r²SCAN+U predicts that PbLa2O4 (R-3m) has a density ρ of 7.68 g/cm^3 and an energy above the convex hull of competing phases of 93 meV per atom.
r²SCAN gives Zn2GaO3F (P41) a density ρ of 5.83 g/cm^3, an energy above the convex hull of competing phases of 38 meV per atom and an E_coh per atom of 4.16 eV atom⁻¹.
r²SCAN predicts that CeTbSe3 (Pnma) has a density ρ of 6.84 g/cm^3 and an energy above the convex hull of competing phases of -4 meV per atom.
r²SCAN+rVV10 gives CrSn2O4(PO4)2 (P-1) a density ρ of 3.78 g/cm^3, an energy above the convex hull of competing phases of 7 meV per atom and an E_coh per atom of 5.13 eV atom⁻¹.